First-principles data

AuCrTe2 (P-3m1), -1% biaxial strain in the (11-20) plane by DFT (PBE) → lattice constant a 4.304 Å, lattice constant c 5.842 Å, density 8.833 g/cm³, mean distance to the nearest neighbour 2.823 Å, shortest distance from Te to its first shell of neighbours 2.791 Å, longest distance from Te to its first shell of neighbours 2.997 Å
rhombohedral Co-Ni-Al compound Co₃NiAl₄ (R3, rhombohedral), uniaxial strain ∥ [11-20]: -1% by DFT (PBE) → lattice constant a 6.515 Å, lattice constant c 7.979 Å, density 5.873 g/cm³, mean distance to the nearest neighbour 2.391 Å, shortest distance from Co to its first shell of neighbours 2.377 Å, longest distance from Co to its first shell of neighbours 2.896 Å